| compound | symmetry | case | method | remark | result |
|---|---|---|---|---|---|
| the gas-phase dissociative electron attachment e⁻ + GeH3 → GeH2 + H⁻ | - | - | r2SCAN-D4//ωB97X-D3(BJ) | not checked against measurements | thermochemical threshold energy at 0 K 1.93 eV |
| amorphous In-Ga-Zn-O (In:Ga:Zn = 4:2:3) | - | O atom (bonded to 2 In and 1 Zn; 1.86 Å from the defect) at interstitial H (charge +1; as a hydroxyl; nearest metals Zn at 2.4 Å, Zn at 2.5 Å, Zn at 2.6 Å, In at 2.8 Å and In at 3.6 Å) | LAK on r2SCAN geometries | such values missed their lab check; a learned potential made the glass; includes a lasting rearrangement of the glass | quadrupole coupling C_Q of ¹⁷O 3.81 MHz |
| N_2O≡Si dangling bond near the Si(001)/Si2N2O interface | - | 3.4 Å into the amorphous Si2N2O from interface 2, total charge 0, reaction: Si• + NH3 → Si-NH2 + H | r2SCAN meta-GGA | one path at one site in one model; the bonds that change differ from those named; the released atom ends up bonded, not free; only H's modes are counted; not checked against measurements | zero-point correction to the forward barrier (with hydrogen) -0.254 eV; zero-point correction to the forward barrier (with deuterium) -0.180 eV; zero-point correction to the reverse barrier (with hydrogen) -0.104 eV; zero-point correction to the reverse barrier (with deuterium) -0.073 eV; zero-point correction to the reaction energy (with hydrogen) -0.150 eV; zero-point correction to the reaction energy (with deuterium) -0.106 eV |
| clean SrO-terminated (001) surface of tetragonal SrTiO3 | - | etch step CF3I(g) → CF3 (on 1 O and 2 Sr) + I (on 2 Sr) (CF3I breaking its C-I bond), 1.21 nm² cell | r2SCAN+rVV10 | - | I-C distance at the transition state (a bond that the reaction breaks) 2.52 Å; lower bound on the transition state's imaginary frequency 285 cm-1 |
| NO/Mo(110) adsorption system | - | - | detailed balance with unit sticking on optB88-vdW//rev-vdW-DF2 | the same calculation in rev-vdW-DF2 missed its lab check on binding energies | log10 of the desorption rate constant in s⁻¹ (200 °C) -23.2; log10 of the desorption rate constant in s⁻¹ (300 °C) -16.2; log10 of the desorption rate constant in s⁻¹ (400 °C) -11.4 |
| β-gallium sesquioxide | - | substitutional K impurity at the Ga site, in its lowest form at each charge | HSE06 hybrid DFT | not checked against measurements | lowest principal value of the elastic dipole (positive if it expands the crystal) (charge -2, Fermi level at the valence band top) 17.9 eV; middle principal value of the elastic dipole (positive if it expands the crystal) (charge -2, Fermi level at the valence band top) 20.2 eV; highest principal value of the elastic dipole (positive if it expands the crystal) (charge -2, Fermi level at the valence band top) 24.4 eV |
| InGaZnO4 | P2/m | Se on O's site, Ga and Zn ordered in rows, charge 0, on the O site with 1 Ga at 1.94 Å and 3 In at 2.21 to 2.23 Å, atom: O with 2 Ga at 1.90 to 1.92 Å and 2 Zn at 2.05 Å, 4.2 Å from the defect | PBEsol ΔSCF on r2SCAN geometries | such values missed their lab check | core-level O 1s binding-energy shift (relative to the same site in the perfect crystal) 0.31 eV; core-level O 1s binding-energy shift (relative to the mean over O's sites in the perfect crystal) 0.40 eV |
| cleavage of one H atom from adsorbed CH2OH to form HCHO* and H* on the Sc/Si termination of ScSi(010) (axes chosen so that c < a < b) | - | - | harmonic transition-state theory on r2SCAN+rVV10//rev-vdW-DF2 | the same calculation in rev-vdW-DF2 missed its lab check on barriers | log10 of the forward rate constant in s⁻¹ (200 °C) 5.9; log10 of the forward rate constant in s⁻¹ (300 °C) 7.0; log10 of the forward rate constant in s⁻¹ (400 °C) 7.8; log10 of the backward rate constant in s⁻¹ (300 °C, per site at unit coverages) -0.3 |